Formula, Case, Method, Remark, Result
ferroelectric o-phase (Pca21) HfO2 (111) layer between two grounded N-terminated WN (0001) contacts, "6 cation planes thick, NiAs-type WN strained to fit the film, abrupt single-domain model, polarization counted from cubic fluorite", PBEsol with a finer k-mesh on r²SCAN+rVV10 geometries, the same calculation in r2SCAN+rVV10 missed its lab check; the electrode is strained by up to 5.0%; an electrode reconstructed; includes any change in the interface's bonding, switching-induced shift of the electron injection barrier (P away from minus toward the electrode) -0.83 eV
wurtzite Zn0.67Mg0.33O(0001) film sandwiched between two Ir(111) electrodes under short-circuit boundary conditions, "8 cation planes thick, ordered alloy with zigzag chains of the rarer cation, fcc Ir strained to fit the film, abrupt single-domain model", PBEsol with a finer k-mesh on r²SCAN+rVV10 geometries, "the same calculation in r2SCAN+rVV10 missed its lab check; a band edge is near the Fermi level in r2SCAN+rVV10, so carriers may spill into the film; includes any change in the interface's bonding", switching-induced shift of the electron injection barrier (P away from minus toward the electrode) -0.87 eV
ferroelectric o-phase (Pca21) Hf0.5Zr0.5O2 (001) layer between two grounded Ti-terminated TiN (111) contacts, "8 cation planes thick, ordered alloy, rock-salt TiN strained to fit the film, abrupt single-domain model, polarization counted from cubic fluorite, with 1/2 O added for each outermost cation at its top interface, at the top electrode", TASK on r²SCAN+rVV10 geometries, the same calculation in r2SCAN+rVV10 missed its lab check; includes any change in the interface's bonding, switching-induced shift of the electron injection barrier (P away from minus toward the electrode) 0.31 eV
zero-bias junction of w-AlN(0001) with O-terminated RuO2(100) on both sides, "8 cation planes thick, rutile RuO2 strained to fit the film, single domain", PBEsol on r²SCAN+rVV10 geometries, the same calculation in r2SCAN+rVV10 missed its lab check; an electrode reconstructed; an interface reacted; includes any change in the interface's bonding, switching-induced shift of the electron injection barrier (P away from minus toward the electrode) 1.32 eV
shorted FeCAP made of (001)-oriented Pca21 ZrO2 and Ir(111) electrodes, "8 cation planes thick, fcc Ir strained to fit the film, abrupt single-domain model, polarization counted from cubic fluorite", PBEsol on r²SCAN+rVV10 geometries, the same calculation in r2SCAN+rVV10 missed its lab check; the electrode is strained by up to 6.2%; includes any change in the interface's bonding, switching-induced shift of the electron injection barrier (P away from minus toward the electrode) 0.27 eV
short-circuited thin-film capacitor of (001)-oriented P4mm BaTiO3 contacted by the RuO2 planes of two SrRuO3(001) electrodes, "17 cation planes thick, ending in BaO, cubic perovskite SrRuO3 strained to fit the film, abrupt single-domain model, with Sr in place of all the outermost cations at its top interface, at the bottom electrode", r²SCAN+rVV10, this method missed its lab check; sensitive to spin; includes any change in the interface's bonding, "switching-induced shift of the electron injection barrier (P away from minus toward the electrode) 0.74 eV; change in electron Schottky barrier height on polarization reversal, scaled to a thick film (P away from minus toward the electrode) 1.29 eV; effective screening length λ_eff 0.166 angstrom"
short-circuited thin-film capacitor of (001)-oriented P4mm PbZr0.5Ti0.5O3 contacted by the VO2 planes of two SrVO3(001) electrodes, "17 cation planes thick, ending in PbO, ordered alloy, cubic perovskite SrVO3 strained to fit the film, abrupt single-domain model", spin-polarized r²SCAN+rVV10 on geometries relaxed without spin, "the same calculation in r2SCAN+rVV10 missed its lab check; sensitive to spin; a band edge is near the Fermi level in r2SCAN+rVV10, so carriers may spill into the film; includes any change in the interface's bonding", switching-induced shift of the electron injection barrier (P away from minus toward the electrode) 1.07 eV
wurtzite Al0.67Sc0.33N(0001) film sandwiched between two Mo(110) electrodes under short-circuit boundary conditions, "8 cation planes thick, ordered alloy with zigzag chains of the rarer cation, bcc Mo strained to fit the film, abrupt single-domain model, with 2/3 N added for each outermost cation at its top interface, at the bottom electrode", TASK on r²SCAN+rVV10 geometries, the same calculation in r2SCAN+rVV10 missed its lab check; an electrode reconstructed; includes any change in the interface's bonding, switching-induced shift of the electron injection barrier (P away from minus toward the electrode) -0.34 eV
shorted MIM capacitor with a wurtzite AlN(0001) layer and SrVO3(001) electrodes (SrO termination), "8 cation planes thick, cubic perovskite SrVO3 strained to fit the film, single domain", PBEsol on r²SCAN+rVV10 geometries, "the same calculation in r2SCAN+rVV10 missed its lab check; an electrode reconstructed; an interface reacted; sensitive to spin; a band edge is near the Fermi level in r2SCAN+rVV10, so carriers may spill into the film; includes any change in the interface's bonding", switching-induced shift of the electron injection barrier (P away from minus toward the electrode) 3.99 eV
wurtzite-type Al0.67Sc0.33N(0001) layer contacted on both sides by grounded TiN(001) electrodes, "8 cation planes thick, ordered alloy with zigzag chains of the rarer cation, rock-salt TiN strained to fit the film, abrupt single-domain model", PBEsol with a finer k-mesh on r²SCAN+rVV10 geometries, "the same calculation in r2SCAN+rVV10 missed its lab check; the electrode is strained by up to 5.6%; a band edge is near the Fermi level in r2SCAN+rVV10, so carriers may spill into the film; includes any change in the interface's bonding", switching-induced shift of the electron injection barrier (P away from minus toward the electrode) 0.90 eV
ferroelectric o-phase (Pca21) Hf0.5Zr0.5O2 (111) layer between two grounded N-terminated WN (0001) contacts, "6 cation planes thick, ordered alloy, NiAs-type WN strained to fit the film, abrupt single-domain model, polarization counted from cubic fluorite", TASK on r²SCAN+rVV10 geometries, the same calculation in r2SCAN+rVV10 missed its lab check; an electrode reconstructed; includes any change in the interface's bonding, switching-induced shift of the electron injection barrier (P away from minus toward the electrode) -0.63 eV
a shorted capacitor of polar (Pca21) Hf0.5Zr0.5O2 (001) between LaO-ended LaNiO3(001) electrodes, "8 cation planes thick, ordered alloy, cubic perovskite LaNiO3 strained to fit the film, abrupt single-domain model, polarization counted from cubic fluorite", RPBE on r²SCAN+rVV10 geometries, the same calculation in r2SCAN+rVV10 missed its lab check; the electrode is strained by up to 6.2%; an electrode reconstructed; includes any change in the interface's bonding, switching-induced shift of the electron injection barrier (P away from minus toward the electrode) 0.30 eV